Ti3AlC–monoclinic HfO2–Ti3AlC junction with all three layers (001)-oriented, O atom (bonded to 1 Al at 1.90 Å, 2 Hf at 2.05 to 2.17 Å and 1 Ti at 2.33 Å; 1.6 Å into the monoclinic HfO2(001) from the electrode's outer plane) in a stack | r2SCAN ΔSCF (remark: atoms' shifts narrowly missed their lab check; one small model of the interface; the stack's own moments are left out; the oxide's binding energies are probably too high) | O 1s core-level binding energy referenced to EF and calibrated against one experimental peak: 531.59 eV
CH2NH2* → CH2* + NH2* on Ru(0001) | optB88-vdW//rev-vdW-DF2 (remark: not checked against measurements) | reaction energy with each species adsorbed separately: -0.37 eV
OH-terminated amorphous InGaZnO4 (6.9 OH nm⁻²), C atom (bonded to 3 H and N; C-N 1.47 Å; one of 5 alike) of intact adsorbed ZrCp(NMe2)3, coverage 0.86 per nm² | PBEsol ΔSCF on r2SCAN+rVV10 geometries (remark: its lab check passed, but had no case like this; one small patch, and a learned potential made the glass; the surface is metastable, as it has a lower form; at best metastable, as a reacted form is lower) | carbon 1s ionisation energy referred to the adsorbate-free surface's vacuum level after calibration against a single measured line: 290.28 eV
gas-phase reaction Al(CH3CH(CH3)O)(CH3)2 + SiH3NHSiH3 → Al(N(SiH3)2)(CH3)2 + CH3CH(CH3)OH, second reactant: a molecular model of an imide bridge; surface modeled: silicon nitride | r2SCAN-D4//ωB97X-D3(BJ) (remark: not checked against measurements; the saddle lies below the separated products) | ΔH‡ (298 K, singlet path, vs. separated reactants): -42.2 kJ mol⁻¹
free-standing (011) slab of monoclinic (P21/c) Hf0.5Zr0.5O2 with 6 cation layers, Hf and Zr in alternate planes, bare | r2SCAN+rVV10 (remark: not checked against measurements) | mean surface M–(μ_2-O) bond distance: 1.98 Å | average Bader charge on surface O atoms bonded to 2 cations: -1.21 e | mean surface M–(μ_3-O) bond distance: 2.12 Å | average Bader charge on surface O atoms bonded to 3 cations: -1.33 e
cubic Mo (Im-3m, #229), unsupported 0.73-nm-thick nanosheet with (111) faces, made, 8 atomic layers, with 5.8 H atoms/nm² adsorbed in an ordered layer on the top face | RPBE on rescaled r2SCAN geometries | density of states at the Fermi energy per conductor atom: 0.816 states/(eV atom)
hydroxylated monoclinic HfO2(-111), with 2.3 terminal OH and 2.3 bridging OH per nm², band of the O-H stretch of OH bonded to Hf (one mode per cell) at the reacting site before the step O-H* + HfBr4 → O-HfBr3* + HBr, 1.3 nm² cell | rev-vdW-DF2 (remark: such values missed their lab check in r2SCAN+rVV10) | harm. freq.: 3684 cm-1
amorphous SiO2 with 4.1 OH per nm², reaction O-H* + Ta(NMe2)5 → O-Ta(NMe2)4* + HNMe2 (Ta(NMe2)5 = pentakis(dimethylamido)tantalum) at a full inhibitor layer of acetic acid (bound by AcOH + OH* → C2H3O2* + H2O; 3.4 per nm²), less one molecule per cell,, 1.45 nm² cell | rev-vdW-DF2//r2SCAN+rVV10 (remark: not checked against measurements; one patch of a glass that a learned potential made; the slab has a lower form) | reaction energy from the separated reactants to the adsorbed products: -0.37 eV | reaction energy between isolated reactants and isolated products: -1.13 eV
antipolar Pbca ZrO2 co-doped with 3.12% Ga and 3.12% Sc on the cation sublattice and charge-compensated by 1.56% vacancies on the O sublattice, stress-free, one quasi-random Zr30GaScO63 cell | r2SCAN (remark: not checked against measurements) | total energy difference with respect to the polar Pca2_1 polymorph: -3.6 meV per formula unit
a-InGaZnO (In:Ga:Zn = 4:2:3), O atom (bonded to 1 In, 1 Ga and 1 Zn at 1.83 to 2.19 Å), defect-free, quenched sample 5 | LAK on r2SCAN geometries (remark: such values missed their lab check; a learned potential made the glass) | nuclear quadrupole coupling constant C_Q of ¹⁷O: 4.31 MHz
In2O3 (Ia-3) with Si on 3.12% of the In sites (9.5×10²⁰ cm⁻³), periodic array of neutral dopants, site beside 6 O, at the undoped r2SCAN lattice, site symmetry -3, no spin-orbit coupling | LAK on r2SCAN geometries (remark: not checked against measurements; another form is close in energy, and other methods may prefer it) | number of free electrons per dopant atom: 1
monoclinic ZrO2 (P2_1/c, #14), Te_O, on the O site with 3 Zr neighbours at a mean 2.09 Å, net spin 0 μB at charge 0 and 1 μB at charge -1 | HSE06 (remark: such values missed their lab check) | E_rel (q = 0, from the q = -1 geometry): 0.85 eV | electron–phonon coupling strength (Huang–Rhys factor) in charge state 0, from the geometry of charge state -1: 19 | effective harmonic phonon energy of the q = 0 potential energy curve in the 0/-1 configuration coordinate diagram: 37 meV | effective harmonic phonon energy of the q = -1 potential energy curve in the 0/-1 configuration coordinate diagram: 33 meV